baddeleyite-type HfO2, O-site N adjacent to O-site S by HSE06 hybrid DFT (remark: a level of N_O–S_O may be missing) → net spin magnetic moment ms at defect charge +1 0 μB, net spin magnetic moment ms at defect charge -1 0 μB